DFT results

The reaction H2O(g) → O(surface) + H2(g) on Ge(111) with a full Cl monolayer, one per outermost Ge, plus 2.4 adsorbed O per nm² (1.25 nm² cell) was studied in r²SCAN+rVV10 (remark: this method missed its lab check on metals; a rebuilt layer, which a real surface needn't reach), where its mean reaction energy (from zero up to this coverage) equals 0.51 eV. Within HSE06//r²SCAN+rVV10, the reaction HF(g) → F(surface) + 1/2 H2(g) on initially bare Si(111), with adatoms and rest atoms (2×2), after adsorbing 19.5 F per nm² (1.53 nm² cell) (remark: r2SCAN+rVV10 missed its lab check on metals; a rebuilt layer, which a real surface needn't reach) is found to have a mean reaction energy (from zero up to this coverage) of -1.37 eV.